First-principles data

F on O's site next to a vacancy of O in monoclinic HfO2 (P21/c) (on the O site with 3 Hf neighbours at a mean 2.08 Å and the O site with 3 Hf neighbours at a mean 2.08 Å, net spin 0 μB at charge +3 and 1 μB at charge +2) was studied in HSE06 (remark: the pair isn't bound at some charges; the host also self-traps holes; such values missed their lab check), where its emission bandwidth at 0 K for hole capture by a center of charge +2 equals 0.52 eV.